Co3Pd (Immm) | PBEsol | mean atomic volume 12 Å^3/atom